Simulation summary

Compound  Symmetry  Case  Theory  Remark  Result
an extra Mg atom in amorphous SiBCN with 8% H  -  mean over cells' lowest sites  r²SCAN+rVV10 on r²SCAN geometries  not checked against measurements; the glass is a bond-switching model; the guest binds to a flaw of the glass in some cells; a charge between them is left out, as it didn't stay on the guest  transition level above valence band (+2/0) 0.08 eV
gaseous Ru(MeCp)⁻  -  triplet, anion of: (methylcyclopentadienyl)ruthenium  ωB97X-D3(BJ)  a ground state's spin is unsure  Hirshfeld charge on the Ru atom -0.38 e; Hirshfeld charge on the methylcyclopentadienyl ligand -0.62 e; Hirshfeld spin population on the Ru atom 1.77; Hirshfeld spin population on the methylcyclopentadienyl ligand 0.23
silicon  -  Sb–vacancy pair, charge -2, spin 1/2, about D3d symmetry, nucleus: Si with 4 Si at 2.35 to 2.36 Å, 3.92 Å from the atom with the most spin, mean of 12 alike  DFT-HSE06  probably depends on the cell's size; sensitive to the k-mesh  net spin on the atom (in its Voronoi cell) 0.005 electrons; net s spin on the atom (in its PAW sphere) 0.001 electrons; net p spin on the atom (in its PAW sphere) 0.001 electrons
neutral Rb atom interacting with a neutral Ta atom in vacuum  -  lowest electronic state found, spin-unrestricted  scalar-relativistic r²SCAN  -  net number of unpaired spins (0.35 Å apart) 2; net number of unpaired spins (0.4 Å apart) 2; net number of unpaired spins (0.45 Å apart) 2; net number of unpaired spins (0.5 Å apart) 2; net number of unpaired spins (0.6 Å apart) 2; net number of unpaired spins (0.7 Å apart) 2
lanthanum- and germanium-doped Pca2_1 HfO₂ with the two dopants on 12.5% and 6.25% of the cation sites respectively and 3.12% of the O sites vacant for charge compensation  -  stress-free, one quasi-random Hf26La4Ge2O62 cell, single domain, axis 1 the long one and 3 along the polarization as counted from fluorite  DFT-PBEsol  not checked against measurements; the polar phase is strongly distorted  piezoelectric constant d33,f of a clamped film (along c) -2.56 pm/V
isolated slab with 4 metal-atom layers built from bulk P42/nmc HfO₂ in the (001) orientation  -  indexed on a 3.6 × 3.6 × 5.2 Å cell, with 2 × (O replaced by 2 F) on each face per 25 Å² cell  PBEsol on r²SCAN+rVV10 geometries  not checked against measurements; the film left that phase as it relaxed, and what it became depends on the search  excess energy per surface area (mean of both faces, relative to the crystal and free HF and H2O at 0 K) -1.215 J/m²; energy relative to the bulk monoclinic (P21/c) phase and free HF and H2O at 0 K -347.3 meV per cation; energy change from the bare film (per O replaced by 2 F, taking up HF and giving off H2O, negative if favorable) -2.097 eV; magnitude of the difference between its faces' vacuum levels 0.01 eV
the reaction [CH3][N]1[Si]2[N]([CH3])[C]12[CH3]* → cyclo[C(CH3)(NCH3)N(CH3)Si]* on Ir(111)  -  -  harmonic transition-state theory on rev-vdW-DF2  this method missed its lab check on barriers; only an estimate, as no saddle converged; further bonds break past the saddle  log10 of the forward rate constant in s⁻¹ (200 °C) -2.0; log10 of the forward rate constant in s⁻¹ (300 °C) 0.2; log10 of the forward rate constant in s⁻¹ (400 °C) 1.8; log10 of the backward rate constant in s⁻¹ (300 °C) 7.9
the gas-phase dissociation InMe2(NCO)⁺ → InMe(NCO)⁺ + CH3  -  -  ωB97M-V//ωB97X-D3(BJ)  not checked against measurements  dissociation energy at 0 K 0.65 eV
CH₃NC(CH₂)O on the (101̄1) surface of ruthenium  -  -  rev-vdW-DF2  -  shortest bond from adsorbate C to surface Ru 2.17 Å; shortest bond from adsorbate O to surface Ru 2.04 Å; shortest bond from adsorbate N to surface Ru 2.08 Å; C-C bond length within the adsorbate 1.45 Å; C-O bond length within the adsorbate 1.32 Å; longest C-N bond length within the adsorbate 1.48 Å
InGaZnO4  P2/m  N on O's site, with its cations ordered, on the O site with 3 In + 1 Zn neighbours at a mean 2.12 Å, net spin 0 μB at charge +5 and 1 μB at charge +4  DD-r²SCAN  it has rearranged away from the named sites; an unsure charge correction; such values missed their lab check  vertical emission energy if radiative (electron capture at charge +5) 1.79 eV; vertical photoionization energy (hole release from charge +5) 2.29 eV
hydrogen interstitial at the coincident-site interface joining NiAl(110) to the O-terminated α-quartz-type SiO₂(0001) face  -  one solute atom per 1.74 nm², matched at 15:8 surface cells, rotated by 30°, SiO2 strained by 2.9% and 0.8%  DFT-r2SCAN  not checked against measurements; an idealized interface, with no sites tried inside the SiO2; the partner has distorted  segregation energy from an interstitial site in bulk NiAl (negative if bound) (most stable site) -1.51 eV
bare Mo(110)  -  reaction Mo(CO)6 → Mo(CO)5* + CO* at a full inhibitor layer of butanoic acid (bound by nPrCOOH → C4H7O* + O* + ½ H2; 3.9 per nm²), 1.54 nm² cell  optB88-vdW//r²SCAN+rVV10  not checked against measurements; the inhibitors move aside, over an unknown barrier  reaction energy (from the separated reactants to the adsorbed products) -0.23 eV